First-principles data

## AgCuGeSe3 (Cc)
DFT (r2SCAN) results
bulk modulus: 59 GPa

## AuInSb2 (P2/m)
r²SCAN+rVV10 results
bulk modulus: 46 GPa

## Ti2V3Fe (R-3m)
DFT (r2SCAN) results
bulk modulus: 170 GPa

## Y2SiO4(CO3) (P-1)
DFT (r2SCAN) results
bulk modulus: 138 GPa

## Bi2Ge3Te6 (R3m)
r²SCAN+rVV10 results
bulk modulus: 32 GPa

## Y2Pt4Ga5 (Fmmm)
DFT (r2SCAN) results
bulk modulus: 138 GPa

## LiDyO2 (P21/c)
DFT (r2SCAN) results
bulk modulus: 116 GPa

## MgZr4Cu (P4/mmm)
DFT (r2SCAN) results
bulk modulus: 82 GPa

## BaMn(PO4)ClF (P21/c)
r²SCAN+U results
bulk modulus: 82 GPa

## Sc2Rh5Ge (Pbam)
DFT (r2SCAN) results
bulk modulus: 194 GPa

## YZr5N4 (C2/m)
DFT (r2SCAN) results
bulk modulus: 178 GPa

## CaMg4Zn2 (P42/mnm)
DFT (r2SCAN) results
bulk modulus: 42 GPa